First-principles data

With DFT-r2SCAN, we obtain for an O atom (bonded to 3 In and 1 Zn; 2.98 Å from the defect) at interstitial H (charge +1; as a hydroxyl; nearest metals Zn at 2.4 Å, Zn at 2.5 Å, Ga at 2.6 Å, In at 2.8 Å and Zn at 2.8 Å) in a-InGaZnO4 model prepared by cooling at 270 K/ps (remark: such values missed their lab check; a learned potential made the glass; includes a lasting rearrangement of the glass) a ¹⁷O quadrupolar coupling constant C_Q of 3.11 MHz and a quadrupolar asymmetry parameter η_Q of 0.85.